First-principles data

- tetragonal AlGa$_2$P$_3$ (space group I-4m2, tetragonal): MACE-MPA-0 (machine-learned potential) (remark: without LO-TO splitting) ω$_{max}$(Γ) 429 cm⁻¹
- Ruddlesden-Popper SnBa$_2$O$_4$ (space group I4/mmm, tetragonal), under biaxial strain of +1.5% in the (001) plane: PET-OMat-S (machine-learned potential) (remark: without LO-TO splitting) ω$_{max}$(Γ) 507 cm⁻¹
- rhombohedral Al$_3$GaIn$_3$Sb$_7$ (space group R3m, rhombohedral): MACE-MPA-0 (machine-learned potential) (remark: without LO-TO splitting) ω$_{max}$(Γ) 283 cm⁻¹
- PbLiOF (space group P4/nmm): SevenNet-l3i5 (machine-learned potential) (remark: without LO-TO splitting) ω$_{max}$(Γ) 552 cm⁻¹
- monoclinic PbGe$_3$Si$_2$N$_8$ (space group Pm, monoclinic): MACE-MPA-0 (machine-learned potential) (remark: without LO-TO splitting) ω$_{max}$(Γ) 828 cm⁻¹
- CoNiAl2 (space group Imm2): EAM (force field) (remark: without LO-TO splitting) ω$_{max}$(Γ) 330 cm⁻¹
- tetragonal SrRbClI$_2$ (space group P4/mmm, tetragonal), P = 4 GPa: PBE (remark: without LO-TO splitting) ω$_{max}$(Γ) 329 cm⁻¹
- trigonal AlGa$_3$N$_3$Sb (space group P3m1, trigonal): PET-OMAD-S (machine-learned potential) (remark: without LO-TO splitting) ω$_{max}$(Γ) 691 cm⁻¹
- tetragonal Ba$_3$Si$_2$ (space group P4$_3$2$_1$2, tetragonal): PBEsol (remark: without LO-TO splitting) ω$_{max}$(Γ) 342 cm⁻¹
- trigonal MoZrCN (space group P3m1, trigonal): PET-MAD-S 1.6 (machine-learned potential) (remark: without LO-TO splitting) ω$_{max}$(Γ) 625 cm⁻¹
- hexagonal B$_2$NP (space group P-6m2, hexagonal): LDA (remark: without LO-TO splitting) ω$_{max}$(Γ) 1374 cm⁻¹
- monoclinic MnMgGe$_2$N$_4$ (space group Cm, monoclinic): SevenNet-0 (machine-learned potential) (remark: without LO-TO splitting) ω$_{max}$(Γ) 745 cm⁻¹